trigonal yttrium scandium indium nitride YScInN3 (P3m1), Sr-for-Y substitution, 1 of 4 replaced; GGA-PBE; calculated widest DOS gap near the Fermi level EF: 1.262 eV; calculated energy gap between occupied and unoccupied states: 0.000 eV
Pb5SeTe4 (I4/mmm), Sb substituting for Pb (next to 1 Se and 5 Te), 10% Sb; PBE0; calculated widest DOS gap near the Fermi level EF: 0.677 eV; calculated energy gap between occupied and unoccupied states: 0.000 eV
monoclinic lanthanum yttrium oxide La3YO6 (Cm), N-for-O substitution (site 5 of 6), x_N = 16.7%; mBJ; calculated widest DOS gap near the Fermi level EF: 2.011 eV; calculated energy gap between occupied and unoccupied states: 1.894 eV
tetragonal ordered Hf0.5Zr0.5SiO4 (I-4), neutral Hf on the Si site (site 2 of 2), 24-atom host supercell; HSE; calculated widest DOS gap near the Fermi level EF: 6.157 eV; calculated energy gap between occupied and unoccupied states: 6.157 eV
marcasite-type RuAs2; HSE; calculated widest DOS gap near the Fermi level EF: 1.042 eV; calculated energy gap between occupied and unoccupied states: 1.042 eV; vs expt.: optical gap = 0.8 eV (powder, 295 K, approximate, diffuse reflectance)
matlockite-type CaFBr, neutral O interstitial defect, 24-atom host supercell; PBEsol+D3; calculated widest DOS gap near the Fermi level EF: 2.364 eV; calculated energy gap between occupied and unoccupied states: 2.364 eV
tetragonal ordered ZnSi0.5Ge0.5As2 (I-4), neutral Si on the Ge site, 40-atom host supercell; HSE; calculated widest DOS gap near the Fermi level EF: 1.639 eV; calculated energy gap between occupied and unoccupied states: 1.639 eV
tetragonal ordered Hf0.5Zr0.25Ti0.25O2 (I-4), neutral O vacancy (4-fold site), 24-atom host supercell; HSE; calculated widest DOS gap near the Fermi level EF: 3.062 eV; calculated energy gap between occupied and unoccupied states: 1.579 eV